Calculated properties

Q: What does r2SCAN+rVV10 with HSE06 band edges give for the SnO2(110)/BeS(110) heterojunction?
A: The band offset VBM(SnO2) − VBM(BeS) is -1.82 eV and the band offset CBM(SnO2) − CBM(BeS) is -3.05 eV.